First-principles data

tetragonal HfGa3 in I4/mmm was studied in DFT (PBE), where its ΔEf equals -0.4 eV/atom.

Within r2SCAN meta-GGA, cubic LiPt3O4 in Pm-3n is found to have a ΔEf of -0.9 eV/atom.